Relaxed structures from a DFT study of the reaction Si3H8* → SiH3SiH2SiH2* + H* on Si-terminated CoSi2(111) precovered with 6.3 CH2CHCH2 per nm²

They can include metastable forms and reference structures, such as a clean host or a free molecule. Learned potentials proposed many of the starting structures, and made any amorphous part.

A slab (C21Co36H35Si72), relaxed in rev-vdW-DF2 with the first 54 atoms held:
164
Lattice="11.3475 0 0 -5.6737 9.8272 0 0 0 32.5" pbc="T T F"
Si 0 2.184 6
Si 3.783 2.184 6
Si 7.565 2.184 6
Si -1.891 5.46 6
Si 1.891 5.46 6
Si 5.674 5.46 6
Si -3.782 8.735 6
Si 0 8.735 6
Si 3.783 8.735 6
Co 1.891 1.092 6.772
Co 5.674 1.092 6.772
Co 9.456 1.092 6.772
Co 0 4.368 6.772
Co 3.783 4.368 6.772
Co 7.565 4.368 6.772
Co -1.891 7.643 6.772
Co 1.891 7.643 6.772
Co 5.674 7.643 6.772
Si 0 0 7.544
Si 3.783 0 7.544
Si 7.565 0 7.544
Si -1.891 3.276 7.544
Si 1.891 3.276 7.544
Si 5.674 3.276 7.544
Si -3.783 6.552 7.544
Si 0 6.552 7.544
Si 3.783 6.552 7.544
Si 1.891 1.092 9.088
Si 5.674 1.092 9.088
Si 9.456 1.092 9.088
Si 0 4.368 9.088
Si 3.783 4.368 9.088
Si 7.565 4.368 9.088
Si -1.891 7.643 9.088
Si 1.891 7.643 9.088
Si 5.674 7.643 9.088
Co 0 0 9.861
Co 3.783 0 9.861
Co 7.565 0 9.861
Co -1.891 3.276 9.861
Co 1.891 3.276 9.861
Co 5.674 3.276 9.861
Co -3.783 6.552 9.861
Co 0 6.552 9.861
Co 3.783 6.552 9.861
Si 0 2.184 10.633
Si 3.783 2.184 10.633
Si 7.565 2.184 10.633
Si -1.891 5.46 10.633
Si 1.891 5.46 10.633
Si 5.674 5.46 10.633
Si -3.782 8.735 10.633
Si 0 8.735 10.633
Si 3.783 8.735 10.633
Si 1.873 3.249 12.138
Si 5.672 3.256 12.129
Si 9.456 3.258 12.14
Si -0.017 6.525 12.145
Si 3.795 6.542 12.133
Si 7.56 6.525 12.143
Si -1.911 9.796 12.134
Si 1.899 9.811 12.133
Si 5.672 9.813 12.149
Co 3.747 2.141 12.993
Co 7.547 2.158 13.015
Co -1.902 5.429 13.046
Co 1.872 5.434 12.992
Co 5.654 5.428 13.019
Co -3.802 8.695 13.038
Co -0.023 8.712 12.998
Co 3.778 8.718 13.022
Co -0.02 2.183 13.057
Si 5.662 1.085 13.507
Si 3.775 4.337 13.499
Si 7.556 4.35 13.543
Si 1.895 7.632 13.501
Si 1.87 1.062 13.55
Si 9.455 1.077 13.561
Si 0.012 4.369 13.599
Si -1.901 7.629 13.562
Si 5.668 7.621 13.584
Si 4.499 2.543 15.235
Si 2.649 5.835 15.223
Si 0.725 9.195 15.2
Si 0.717 2.603 15.309
Si 8.275 2.579 15.289
Si 6.389 5.826 15.323
Si -1.189 5.858 15.281
Si -3.088 9.109 15.345
Si 4.518 9.134 15.337
Co 2.611 1.485 15.602
Co 6.407 1.515 15.6
Co 10.189 1.509 15.648
Co 4.515 4.732 15.573
Co 8.308 4.765 15.618
Co 2.612 8.044 15.584
Co -1.132 8.068 15.644
Co 6.399 8 15.688
Co 0.76 4.825 15.821
Si 0.741 7.031 16.348
Si 4.527 0.426 16.605
Si 8.278 0.408 16.603
Si 2.697 3.635 16.556
Si -1.212 3.653 16.612
Si 6.378 3.661 16.623
Si 4.487 6.938 16.634
Si 0.737 0.429 16.676
Si -3.05 6.902 16.702
C 0.822 4.702 17.976
C 2.021 3.82 18.31
C -0.551 4.155 18.338
H 0.97 5.707 18.413
H 3.144 0.134 18.511
C 8.293 0.174 18.492
C 4.197 0.462 18.487
C 6.598 3.922 18.51
H 4.33 5.481 18.528
H 2.963 6.612 18.547
C 4.064 6.55 18.489
H -1.47 6.883 18.468
C 0.609 0.005 18.57
H 7.663 3.65 18.63
C -2.557 7.042 18.591
H 3.301 9.145 18.641
H 5.262 9.413 18.594
H 1.716 2.832 18.683
H -1.198 4.947 18.726
H 6.521 5.011 18.656
H -4.397 8.968 18.699
H 4.154 1.512 18.815
H 9.459 2.005 18.803
H -2.66 8.109 18.821
H 1.632 9.648 18.826
H 2.706 4.255 19.05
H -0.232 8.532 18.989
H -0.496 3.366 19.098
C 8.766 1.328 19.311
C -0.661 9.448 19.416
H 5.965 2.097 19.515
C 5.815 3.178 19.524
C 0.748 0.943 19.715
H -2.867 5.175 19.743
C 4.685 7.232 19.652
H 5.777 7.231 19.682
H -0.02 1.712 19.799
C -3.018 6.256 19.769
C 5.031 3.711 20.47
C 8.448 1.573 20.586
H 4.888 4.788 20.579
H 2.452 0.12 20.705
C 1.663 0.874 20.69
H 2.926 7.784 20.715
C 4.02 7.771 20.681
C -0.45 9.696 20.713
C -3.523 6.78 20.893
H -3.692 7.853 21.01
H 7.764 0.93 21.143
H 8.857 2.436 21.116
H 4.825 0.758 21.207
H 4.514 3.076 21.194
H 0.135 9.01 21.329
H 1.656 1.591 21.514
H 4.547 8.232 21.519
H 7.55 6.142 21.735
